Within HSE06, a neutral Mn vacancy (site 3 of 4) in Nb3WMn8 in P3m1 (36-atom cell) is found to have a DOS within ~0.4 eV of EF of 0.794 states/eV per atom. Substitutional bromine on the carbon site (Br_C) in CV2 in No. 164 (1 of 9 replaced) was studied in PBEsol, where its DOS within ~0.4 eV of EF equals 0.700 states/eV per atom. A neutral barium vacancy (V_Ba) in As2BaHf in No. 194 (32-atom host supercell) was studied in WC, where its DOS within ~0.4 eV of EF equals 0.269 states/eV per atom. A neutral Ga-on-Ge antisite (site 3 of 3) in La2Cu3GaGe4 in P-4m2 (30-atom cell) was studied in PBEsol, where its DOS within ~0.4 eV of EF equals 0.287 states/eV per atom. Within LDA, Ca2Pt4NiGe3 in P-4m2 is found to have a DOS within ~0.4 eV of EF of 0.624 states/eV per atom. Within HSE06, a two-dimensional crystal of FeNb2S6 is found to have a DOS within ~0.4 eV of EF of 0.086 states/eV per atom, a degree of spin polarisation around EF of 29.06 % and a max. atomic spin moment ms of 2.513 μ_B. Within HISS, a neutral tungsten vacancy (Vac_W) (site 1 of 2) in C8Ta5VW2 in No. 8 (48-atom host supercell) (remark: doubtful: the average over energy may be far from the value at the Fermi level itself, and can even change the other way) is found to have a DOS within ~0.4 eV of EF of 0.241 states/eV per atom. Within MS-PBEl, Al6SrZn2 in No. 123 (remark: doubtful) is found to have a DOS within ~0.4 eV of EF of 0.405 states/eV per atom. Within WC, a neutral silver vacancy (V_Ag) (site 3 of 5) in Ag5Au3PdSn3 in No. 156 (48-atom host supercell) is found to have a DOS within ~0.4 eV of EF of 0.345 states/eV per atom. Substitutional platinum on the gold site (Pt_Au) (site 2 of 3) in Au5Pd6Zn in No. 71 (doped with 4% platinum) was studied in PBEsol, where its DOS within ~0.4 eV of EF equals 0.763 states/eV per atom. AlAs2B7P6 in No. 156 was studied in LDA, where its DOS within ~0.4 eV of EF equals 0.150 states/eV per atom. A neutral Sc-on-Hf antisite in MgSc2Hf in R-3m (36-atom cell) was studied in LDA, where its DOS within ~0.4 eV of EF equals 1.293 states/eV per atom. TiAgCuAl in F-43m was studied in r2SCAN, where its DOS within ~0.4 eV of EF equals 0.509 states/eV per atom. Neutral lanthanum on the palladium site (La_Pd) in InLa2Pd2 in No. 127 (30-atom host supercell) was studied in vdW-DF, where its DOS within ~0.4 eV of EF equals 0.738 states/eV per atom. Within r2SCAN+SOC, substitutional antimony on the arsenic site (Sb_As) in ordered AlP0.5As0.5 in No. 166 (doped with 25% antimony) is found to have a DOS within ~0.4 eV of EF of 0.246 states/eV per atom. Neutral nitrogen in an interstitial position (N_i) in K3Nb2O9Zr in No. 164 (30-atom host supercell) was studied in r2SCAN (remark: doubtful: the average over energy may be far from the value at the Fermi level itself, and can even change the other way), where its DOS within ~0.4 eV of EF equals 0.093 states/eV per atom. Within optPBE-vdW, a neutral silicon vacancy (V_Si) (next to 2 Hf, 9 Si and 3 Ti) in Hf2NbSi8Ti in No. 21 (36-atom host supercell) is found to have a DOS within ~0.4 eV of EF of 0.384 states/eV per atom. A neutral B-on-Ni antisite in Cr2NiB2 in P4/mbm (40-atom cell) was studied in LDA, where its DOS within ~0.4 eV of EF equals 0.734 states/eV per atom. Within HSE06+D3(BJ), Se substituting for F (site 5 of 6) in AuAs2F12 in P-1 (1 in 24) is found to have a DOS within ~0.4 eV of EF of 0.118 states/eV per atom. Within HISS, Al2WZn in No. 119 is found to have a DOS within ~0.4 eV of EF of 0.115 states/eV per atom. Within r2SCAN+SOC, substitutional scandium on the zirconium site (Sc_Zr) in N4YZr3 in No. 221 (1 of 12 replaced) is found to have a DOS within ~0.4 eV of EF of 0.274 states/eV per atom. P substituting for As (4-fold site) in CaPdAs2 in P21/m (1 in 16) was studied in PBEsol, where its DOS within ~0.4 eV of EF equals 0.340 states/eV per atom. Zr3MoZn2 in Cmmm was studied in N12, where its DOS within ~0.4 eV of EF equals 0.795 states/eV per atom. Within PBEsol, Nb11W in No. 71 is found to have a DOS within ~0.4 eV of EF of 1.290 states/eV per atom. Co4Mn2Pd2Pt in No. 12 was studied in HISS, where its DOS within ~0.4 eV of EF equals 0.304 states/eV per atom, its degree of spin polarisation around EF equals -36.71 % and its max. atomic spin moment ms equals 4.156 μ_B. Within HSE06, Au6CaLa5 in No. 12 is found to have a DOS within ~0.4 eV of EF of 0.623 states/eV per atom. Within r2SCAN+SOC, neutral bismuth on the tin site (Bi_Sn) in Bi2LaSn in No. 123 (32-atom host supercell) is found to have a DOS within ~0.4 eV of EF of 0.620 states/eV per atom. Within r2SCAN+rVV10, substitutional scandium on the nickel site (Sc_Ni) in CaF2-type nickel disilicide (1 of 8 replaced) is found to have a DOS within ~0.4 eV of EF of 0.303 states/eV per atom. A neutral oxygen vacancy (V_O) in BaIrO6Sc in No. 149 (27-atom host supercell) was studied in LDA, where its DOS within ~0.4 eV of EF equals 0.508 states/eV per atom, its degree of spin polarisation around EF equals 15.26 %, its total magnetization of the cell equals 5.878 μ_B and its max. atomic spin moment ms equals 1.283 μ_B. A neutral iridium vacancy (V_Ir) in Ir2O7Sr2 in No. 227 (44-atom host supercell) was studied in SOGGA11, where its DOS within ~0.4 eV of EF equals 0.759 states/eV per atom, its degree of spin polarisation around EF equals 4.86 %, its total magnetization of the cell equals 4.604 μ_B and its max. atomic spin moment ms equals 0.517 μ_B. Substitutional tin on the germanium site (Sn_Ge) in GeNi5Si in No. 123 (1 of 4 replaced) was studied in r2SCAN, where its DOS within ~0.4 eV of EF equals 0.437 states/eV per atom. Within r2SCAN, neutral oxygen in an interstitial position (O_i) in TiW in No. 146 (32-atom host supercell) (remark: doubtful: the average over energy may be far from the value at the Fermi level itself, and can even change the other way) is found to have a DOS within ~0.4 eV of EF of 0.921 states/eV per atom.